Relaxed structures from a DFT study of Sb on As's site at the As core of the 90° Shockley partial in GaAs (F-43m)

They can include metastable forms and reference structures, such as a clean host or a free molecule. Learned potentials proposed many of the starting structures, and made any amorphous part.

The defect in the dipole's cell (As287Ga288Sb, charge -2), relaxed in r2SCAN:
576
Lattice="19.6274 -19.6999 0.0151 21.968 19.6999 -0.0305 0 0 16.0337" pbc="T T T"
As 20.429 -16.831 0.014
Ga 22.717 -16.005 0.014
As 15.678 -13.534 0.013
As 22.615 -13.55 0.012
Ga 17.996 -12.714 0.017
Ga 24.895 -12.696 0.005
As 10.977 -10.262 0.019
As 17.965 -10.253 0.013
As 24.856 -10.259 0.006
Ga 20.283 -9.438 0.012
As 20.313 -6.981 0.014
As 27.148 -7.045 0.007
Ga 29.449 -6.305 0.027
Ga 22.628 -6.158 0.012
Ga 8.595 -6.117 0.017
Ga 15.698 -6.141 0.006
As 29.458 -3.898 0.035
As 8.504 -3.66 0.019
As 15.825 -3.685 0.002
As 22.739 -3.703 0.017
As 36.201 -3.743 0.01
Ga 3.811 -2.867 0.014
Ga 18.185 -2.87 0.009
Ga 25.052 -2.87 0.011
As 18.524 -0.425 0.009
As 25.331 -0.423 0.013
As 38.186 -0.427 -0.014
Ga 1.119 0.411 0.023
Ga 20.845 0.42 -0.002
As 28.15 2.802 0.003
As 35.433 2.829 0.001
As 21.143 2.869 0.006
As 14.361 3.001 -0.004
Ga 30.577 3.545 0.037
Ga 23.481 3.698 0.007
Ga 37.739 3.702 -0.007
Ga 16.643 3.752 0.005
As 30.602 6.06 0.004
As 16.713 6.187 0.005
As 23.587 6.157 0.003
Ga 32.934 6.941 -0.003
Ga 19.006 6.996 0
Ga 25.92 6.969 0.006
As 12.132 9.415 -0.016
As 19.022 9.443 -0.002
As 25.949 9.433 -0.002
Ga 14.426 10.222 0.016
Ga 21.321 10.267 -0.008
Ga 28.276 10.255 0.004
As 14.393 12.659 0.041
As 21.279 12.72 -0.015
As 28.247 12.721 -0.009
Ga 16.666 13.512 -0.006
Ga 23.582 13.543 -0.015
As 23.476 15.997 -0.024
Ga 18.833 16.816 -0.018
Ga 31.737 -3.143 0.061
As 3.46 -0.416 0.08
Ga 7.912 0.398 0.062
Ga 35.841 0.362 0.073
Ga 13.885 0.62 0.276
Ga 11.643 0.611 1.31
Ga 12.175 -6.051 1.946
As 12.238 -3.568 1.857
As 34.52 -0.463 1.933
As 10.971 2.933 1.901
As 16.982 -16.823 2.013
Ga 19.279 -15.991 2.019
As 19.169 -13.536 2.017
As 26.047 -13.509 1.994
Ga 14.466 -12.748 2.018
Ga 21.472 -12.72 2.015
As 14.463 -10.263 2.011
As 21.433 -10.265 2.014
As 28.307 -10.26 1.993
Ga 30.622 -9.51 2.008
Ga 9.816 -9.394 2.026
Ga 16.796 -9.435 2.019
Ga 23.733 -9.439 2.015
As 30.61 -7.091 2.014
As 16.833 -6.967 2.026
As 23.753 -6.989 2.017
As 9.827 -6.899 2.016
Ga 19.169 -6.155 2.021
Ga 26.057 -6.182 2.011
As 5.028 -3.671 2.026
As 19.29 -3.696 2.031
As 26.135 -3.73 2.014
Ga 21.625 -2.863 2.022
Ga 28.438 -2.933 2.019
Ga 14.68 -2.809 1.986
Ga 35.091 -2.825 2.001
As 28.655 -0.471 2.028
As 21.902 -0.411 2.032
Ga 17.494 0.41 2.041
Ga 24.234 0.43 2.011
Ga 39.302 0.419 1.976
As 4.239 2.869 2.003
As 17.717 2.867 2.01
As 24.625 2.871 2.014
Ga 34.17 3.56 2.013
Ga 20.021 3.698 2.013
Ga 27.012 3.663 2.014
Ga 6.493 3.752 1.966
Ga 13.214 3.822 1.974
As 27.087 6.135 2.01
As 34.1 6.068 1.996
As 13.272 6.24 2.003
As 20.13 6.155 2.005
Ga 29.443 6.922 2.017
Ga 8.705 7.011 1.951
Ga 15.576 6.99 2.008
Ga 22.44 6.985 2.006
As 15.581 9.424 2.012
As 22.473 9.444 1.999
As 29.465 9.419 2.003
Ga 17.869 10.253 2
Ga 24.789 10.27 1.999
As 17.827 12.699 1.992
As 24.762 12.731 1.993
Ga 20.114 13.53 1.989
Ga 27.079 13.568 1.997
As 20.007 15.979 1.976
Ga 22.285 16.814 1.978
As 21.987 19.271 1.986
Ga 32.876 -6.223 2.067
As 32.852 -3.784 2.115
Ga 7.346 -2.792 2.066
As 15.205 -0.4 2.067
Ga 4.656 0.422 2.07
As 31.718 2.752 2.098
As 7.039 -0.338 2.207
Ga 31.001 0.369 2.348
As 11.756 -0.361 3.64
Ga 35.833 0.369 3.797
Ga 11.19 -2.749 3.918
Ga 9.859 3.803 3.931
As 9.849 6.233 3.947
As 20.441 -16.826 4.022
Ga 22.73 -15.998 4.026
As 15.683 -13.54 4.016
As 22.619 -13.546 4.019
Ga 17.999 -12.717 4.018
Ga 24.909 -12.723 4.013
As 10.979 -10.263 4.025
As 17.969 -10.258 4.018
As 24.864 -10.278 4.014
Ga 27.159 -9.478 4.002
Ga 13.301 -9.39 4.007
Ga 20.286 -9.441 4.019
As 20.319 -6.985 4.021
As 27.152 -7.048 4.012
As 13.319 -6.899 3.987
Ga 29.462 -6.332 4.008
Ga 22.631 -6.156 4.02
Ga 15.674 -6.111 4.028
Ga 8.672 -6.002 4.026
As 29.448 -3.923 3.998
As 22.743 -3.703 4.023
As 36.227 -3.742 3.981
As 15.768 -3.644 4.04
As 8.7 -3.494 4.033
Ga 3.787 -2.878 4.019
Ga 18.149 -2.852 4.033
Ga 25.057 -2.881 4.019
As 3.456 -0.423 4.023
As 25.291 -0.427 4.032
As 38.19 -0.423 3.961
Ga 1.139 0.419 4.002
Ga 27.592 0.382 3.997
As 28.143 2.812 4.04
As 35.446 2.829 3.992
As 14.286 2.87 3.963
As 21.147 2.873 4.02
As 7.576 2.998 3.995
Ga 16.583 3.682 4.008
Ga 23.483 3.707 4.015
Ga 37.752 3.699 3.98
As 16.685 6.136 4.008
As 23.595 6.168 4.01
Ga 32.94 6.939 4.003
Ga 12.141 7.017 4.008
Ga 18.984 6.965 4.008
Ga 25.929 6.989 4.006
As 12.134 9.44 4.013
As 19.011 9.417 4
As 25.97 9.459 4.001
Ga 14.436 10.219 4.014
Ga 21.31 10.251 4.003
Ga 28.303 10.297 3.999
As 14.414 12.65 4.024
As 21.272 12.706 3.993
As 28.307 12.783 3.994
Ga 16.682 13.515 3.995
Ga 23.573 13.531 3.995
As 23.461 15.985 3.985
Ga 18.855 16.822 3.977
Ga 31.666 -3.042 4.142
As 18.489 -0.407 4.099
Ga 14.054 0.397 4.056
Ga 20.825 0.424 4.062
Ga 30.58 3.591 4.091
As 30.596 6.087 4.053
Ga 8.076 0.609 4.294
As 31.164 -0.647 4.67
Ga 10.312 0.602 5.334
As 28.891 -0.615 5.807
As 34.881 -0.453 5.87
As 10.943 2.925 5.912
As 16.971 -16.823 6.02
Ga 19.275 -15.996 6.026
As 19.166 -13.538 6.026
As 26.046 -13.503 6.031
Ga 14.509 -12.705 6.017
Ga 21.471 -12.721 6.026
As 21.433 -10.265 6.024
As 28.311 -10.257 6.007
As 14.483 -10.234 6.008
Ga 30.614 -9.475 6.03
Ga 9.817 -9.393 6.027
Ga 16.813 -9.424 6.02
Ga 23.735 -9.439 6.017
As 16.849 -6.964 6.017
As 23.756 -6.99 6.023
As 30.607 -7.049 6.034
As 9.826 -6.9 6.029
Ga 32.906 -6.278 6.048
Ga 19.182 -6.152 6.024
Ga 26.064 -6.195 6.019
Ga 12.172 -6.052 6.011
As 5.002 -3.7 6.015
As 19.308 -3.697 6.024
As 26.135 -3.75 6.024
As 12.225 -3.564 6.011
Ga 28.442 -3.016 5.991
Ga 21.643 -2.865 6.031
Ga 35.096 -2.919 5.978
Ga 7.306 -2.812 6.016
As 21.954 -0.416 6.048
Ga 24.267 0.438 6.046
Ga 39.31 0.423 5.959
As 4.236 2.877 6.019
As 17.695 2.865 6.022
As 24.617 2.882 6.026
Ga 13.234 3.715 5.977
Ga 20.014 3.69 6.021
Ga 26.983 3.694 6.012
Ga 34.256 3.677 6.009
Ga 6.499 3.757 6.024
As 20.123 6.15 6.015
As 34.159 6.147 6.004
As 13.26 6.164 5.996
As 27.078 6.159 6.017
Ga 8.711 7.006 5.968
Ga 15.557 6.963 6.008
Ga 22.437 6.976 6.014
Ga 29.423 6.973 6.027
As 15.577 9.403 6.011
As 22.47 9.435 6.008
As 29.456 9.452 6.012
Ga 17.868 10.233 6.002
Ga 24.786 10.255 6.007
As 17.837 12.678 5.987
As 24.752 12.714 5.999
Ga 20.118 13.529 5.997
Ga 27.067 13.546 5.993
As 20.017 15.983 5.981
Ga 22.296 16.823 5.992
As 22.022 19.286 5.991
As 32.879 -3.849 6.077
Ga 14.635 -2.78 6.067
As 6.757 -0.401 6.099
Ga 4.478 0.414 6.061
Ga 17.313 0.421 6.097
As 31.927 2.808 6.092
As 14.921 -0.33 6.212
Ga 32.625 0.417 6.303
As 10.2 -0.386 7.643
Ga 10.812 -2.773 7.918
Ga 35.938 0.371 7.888
Ga 9.873 3.773 7.932
As 20.439 -16.825 8.034
Ga 22.726 -15.995 8.034
As 15.682 -13.532 8.027
As 22.627 -13.537 8.03
Ga 18.001 -12.711 8.031
Ga 24.908 -12.675 8.023
As 10.981 -10.251 8.034
As 17.97 -10.249 8.029
As 24.881 -10.232 8.023
Ga 13.313 -9.415 8.016
Ga 20.29 -9.432 8.029
Ga 27.185 -9.429 8.011
As 20.324 -6.974 8.032
As 27.205 -6.984 8.024
As 13.353 -6.941 7.994
Ga 29.513 -6.195 8.036
Ga 8.594 -6.114 8.034
Ga 15.701 -6.138 8.025
Ga 22.643 -6.149 8.03
As 36.239 -3.788 7.971
As 8.502 -3.658 8.037
As 15.829 -3.682 8.022
As 22.767 -3.69 8.034
As 29.567 -3.743 8.033
Ga 3.814 -2.869 8.035
Ga 18.189 -2.865 8.034
Ga 25.093 -2.865 8.03
As 18.533 -0.421 8.041
As 25.488 -0.42 7.969
As 38.248 -0.435 7.975
Ga 20.86 0.422 8.044
Ga 27.877 0.411 7.955
As 35.453 2.819 8.007
As 7.63 2.879 8.005
As 21.145 2.873 8.031
As 28.193 2.853 7.988
As 14.36 3 8.014
Ga 30.606 3.621 8.043
Ga 23.482 3.702 8.033
Ga 37.759 3.705 8.003
Ga 16.641 3.755 8.023
As 30.604 6.11 8.017
As 9.842 6.207 7.967
As 16.711 6.189 8.018
As 23.585 6.16 8.025
Ga 12.139 6.986 7.996
Ga 19.004 6.999 8.018
Ga 25.919 6.968 8.028
Ga 32.944 6.956 8.006
As 12.133 9.416 8.006
As 19.022 9.445 8.014
As 25.948 9.433 8.018
Ga 14.436 10.197 8.017
Ga 21.321 10.266 8.011
Ga 28.272 10.264 8.018
As 14.415 12.626 8.032
As 21.282 12.719 8.004
As 28.245 12.728 8.007
Ga 16.691 13.473 7.989
Ga 23.584 13.542 8.005
As 23.479 15.996 7.998
Ga 18.859 16.8 7.985
Ga 31.889 -3.028 8.139
As 3.472 -0.416 8.107
Ga 1.139 0.417 8.055
Ga 7.91 0.398 8.081
Ga 13.881 0.62 8.296
As 32.474 -0.637 8.546
Ga 11.64 0.611 9.328
As 34.708 -0.615 9.754
As 12.238 -3.565 9.874
As 10.969 2.932 9.918
As 16.987 -16.818 10.029
Ga 19.288 -15.986 10.037
As 19.173 -13.532 10.033
As 26.047 -13.504 10.012
Ga 14.473 -12.744 10.032
Ga 21.477 -12.712 10.032
As 14.468 -10.259 10.027
As 21.443 -10.256 10.03
As 28.305 -10.254 10.012
Ga 30.612 -9.495 10.022
Ga 9.818 -9.387 10.041
Ga 16.801 -9.431 10.035
Ga 23.745 -9.425 10.031
As 30.6 -7.07 10.034
As 16.841 -6.962 10.042
As 23.775 -6.974 10.031
As 9.828 -6.894 10.032
Ga 26.082 -6.156 10.028
Ga 19.179 -6.149 10.038
Ga 12.176 -6.047 9.963
As 5.027 -3.671 10.048
As 19.31 -3.689 10.047
As 26.188 -3.702 10.033
Ga 35.12 -3.028 9.988
Ga 21.653 -2.854 10.039
Ga 28.504 -2.906 10.049
Ga 14.68 -2.807 10.004
As 28.811 -0.452 10.007
As 22.002 -0.408 10.038
Ga 24.385 0.415 10.024
Ga 39.292 0.427 9.994
As 4.241 2.872 10.024
As 17.716 2.873 10.028
As 24.654 2.868 10.026
Ga 27.037 3.646 10.041
Ga 34.158 3.569 10.001
Ga 20.021 3.705 10.034
Ga 6.493 3.755 9.984
Ga 13.212 3.821 9.991
As 27.099 6.126 10.023
As 34.108 6.076 10.003
As 13.272 6.238 10.019
As 20.127 6.161 10.025
Ga 8.704 7.016 9.968
Ga 15.578 6.984 10.023
Ga 22.439 6.987 10.028
Ga 29.442 6.951 10.033
As 15.584 9.415 10.025
As 22.472 9.446 10.02
As 29.463 9.438 10.017
Ga 17.87 10.249 10.02
Ga 24.789 10.269 10.02
As 17.828 12.695 10.014
As 24.761 12.73 10.014
Ga 20.114 13.526 10.008
Ga 27.078 13.567 10.018
As 20.005 15.977 9.998
Ga 22.284 16.815 9.999
As 21.977 19.273 10.007
Ga 32.903 -6.336 10.072
As 32.895 -3.928 10.132
Ga 7.346 -2.792 10.085
As 15.204 -0.397 10.085
Ga 4.658 0.423 10.096
Ga 17.491 0.416 10.061
As 31.717 2.793 10.076
As 7.04 -0.338 10.229
Ga 31.122 0.393 10.241
As 11.753 -0.361 11.656
Ga 11.189 -2.749 11.935
As 38.106 -0.43 11.936
Ga 35.72 0.393 11.921
Ga 9.858 3.802 11.947
As 20.44 -16.825 12.042
Ga 22.73 -15.995 12.044
As 15.676 -13.546 12.032
As 22.62 -13.543 12.037
Ga 17.997 -12.721 12.034
Ga 24.911 -12.716 12.031
As 10.985 -10.254 12.038
As 17.971 -10.259 12.034
As 24.87 -10.268 12.032
Ga 27.165 -9.459 12.021
Ga 13.306 -9.383 12.022
Ga 20.29 -9.439 12.034
As 20.329 -6.981 12.035
As 27.167 -7.024 12.032
As 13.323 -6.894 12.002
Ga 29.469 -6.265 12.035
Ga 15.679 -6.106 12.042
Ga 22.644 -6.147 12.034
Ga 8.673 -6.003 12.045
As 29.508 -3.847 12.048
As 36.221 -3.754 12.039
As 22.774 -3.693 12.036
Ga 3.783 -2.878 12.039
Ga 25.097 -2.861 12.042
Ga 18.157 -2.847 12.043
As 3.444 -0.423 12.043
Ga 1.121 0.417 12.029
As 35.416 2.848 11.998
As 14.285 2.871 11.979
As 21.158 2.872 12.03
As 7.575 2.997 12.012
Ga 16.581 3.687 12.026
Ga 23.498 3.698 12.03
Ga 37.748 3.69 11.993
As 16.682 6.142 12.03
As 9.847 6.231 11.962
As 23.601 6.162 12.024
Ga 12.138 7.017 12.02
Ga 18.98 6.97 12.029
Ga 25.937 6.978 12.024
Ga 32.948 6.951 12.014
As 12.13 9.439 12.022
As 19.006 9.424 12.025
As 25.973 9.451 12.018
Ga 14.443 10.187 12.038
Ga 21.307 10.254 12.023
Ga 28.304 10.295 12.021
As 21.267 12.709 12.017
As 28.307 12.781 12.014
Ga 16.68 13.498 12.024
Ga 23.569 13.532 12.014
As 23.455 15.986 12.008
Ga 18.844 16.816 11.995
As 15.775 -3.64 12.054
As 8.7 -3.495 12.051
Ga 31.778 -3.017 12.102
As 18.512 -0.404 12.1
As 25.454 -0.42 12.063
Ga 14.05 0.398 12.071
Ga 20.861 0.42 12.051
Ga 27.842 0.357 12.124
As 28.188 2.823 12.069
Ga 30.589 3.638 12.083
As 30.603 6.119 12.054
As 14.424 12.606 12.054
Ga 8.077 0.609 12.313
As 31.4 -0.651 12.352
Ga 10.312 0.603 13.352
As 10.943 2.925 13.929
As 16.952 -16.826 14.039
Ga 19.263 -16.002 14.042
As 19.158 -13.544 14.043
As 26.043 -13.507 14.047
Ga 14.514 -12.696 14.037
Ga 21.465 -12.725 14.042
As 21.429 -10.267 14.041
As 28.305 -10.265 14.021
As 14.487 -10.228 14.024
Ga 30.607 -9.482 14.038
Ga 9.818 -9.397 14.045
Ga 16.816 -9.421 14.036
Ga 23.731 -9.439 14.033
As 30.593 -7.061 14.046
As 16.852 -6.962 14.032
As 23.754 -6.988 14.04
As 9.827 -6.903 14.046
Ga 19.185 -6.151 14.036
Ga 26.06 -6.182 14.038
Ga 12.172 -6.052 14.027
As 5.002 -3.702 14.032
As 19.311 -3.697 14.033
As 12.226 -3.565 14.027
Ga 21.647 -2.866 14.035
Ga 35.058 -2.928 14.04
Ga 7.306 -2.813 14.033
As 34.87 -0.458 14.013
As 21.967 -0.419 14.041
Ga 24.287 0.426 14.029
Ga 39.224 0.413 13.983
Ga 32.641 0.507 13.985
As 4.235 2.874 14.035
As 17.696 2.865 14.035
As 24.629 2.874 14.039
Ga 13.234 3.717 13.993
Ga 20.016 3.687 14.03
Ga 27.001 3.68 14.047
Ga 34.248 3.708 14.038
Ga 6.498 3.754 14.04
As 20.125 6.148 14.029
As 27.084 6.149 14.036
As 13.259 6.165 14.01
As 34.165 6.169 14.021
Ga 8.708 7.001 13.982
Ga 15.556 6.965 14.035
Ga 22.44 6.973 14.027
As 15.573 9.406 14.048
As 22.47 9.433 14.023
As 29.46 9.442 14.032
Ga 17.862 10.243 14.029
Ga 24.787 10.253 14.021
As 17.823 12.691 14.03
As 24.752 12.712 14.014
Ga 20.106 13.537 14.018
Ga 27.067 13.543 14.012
As 19.998 15.993 14.01
Ga 22.28 16.827 14.01
As 21.965 19.285 13.999
Ga 32.897 -6.304 14.061
As 32.86 -3.891 14.084
As 26.148 -3.736 14.051
Ga 28.456 -2.965 14.06
Ga 14.637 -2.78 14.08
As 28.957 -0.578 14.147
As 6.756 -0.403 14.115
Ga 4.477 0.412 14.075
Ga 17.318 0.42 14.098
As 31.924 2.868 14.052
Ga 29.43 6.959 14.051
As 14.925 -0.33 14.222
As 10.202 -0.387 15.66
Ga 10.813 -2.775 15.934
Ga 9.874 3.773 15.948
Ga 27.156 -9.474 16.027
Ga 13.309 -9.421 16.033
As 13.35 -6.945 16.01
Sb 31.43 -0.578 15.991
Ga 27.679 0.351 15.998
As 7.632 2.879 16.021
As 9.842 6.206 15.983
Ga 12.14 6.986 16.011
